Calculated properties

| formula | case | theory | remark | ¹⁷O quadrupole coupling constant (C_Q) [MHz] |
|---|---|---|---|---|
| InGaZnO4 in a low-density amorphous state at 4.75 g/cm³ | O atom (bonded to 1 In and 2 Ga; 3.68 Å from the defect) at interstitial H (charge +1; as a hydroxyl; nearest metals Zn at 2.4 Å, Ga at 2.5 Å, Zn at 2.7 Å, Zn at 3.3 Å and Zn at 3.3 Å) | HSE06 on r2SCAN geometries | such values missed their lab check; a learned potential made the glass; includes a lasting rearrangement of the glass | 6.32 |